Simulation summary

Compound  System  Functional  Remark  A_iso(¹³C) [MHz]  Dipolar ¹³C hyperfine coupling constant T (A∥ = a_iso + 2T) [MHz]  net spin within the atom's Voronoi cell [electrons]  Ns↑ − Ns↓ in the atom's PAW sphere [electrons]  p-orbital spin population in the atom's PAW sphere [electrons]
diamond (C)  Be_C–Hᵢ complex, charge 0, spin 1/2, about Cs symmetry, nucleus: C with 4 C at 1.53 to 1.56 Å, 2.41 Å from the atom with the most spin  HSE06  probably depends on the cell's size  15.4  5.26  0.036  0.003  0.026
4H-SiC  Ag_Si center, 4H polytype, charge +1, spin 1, on the hexagonal site of Si, about C1 symmetry, nucleus: C with 4 Si at 1.88 to 1.89 Å, 2.9 Å from the atom with the most spin, mean of 2 alike  HSE06  -  6.58  2.12  0.038  0.003  0.021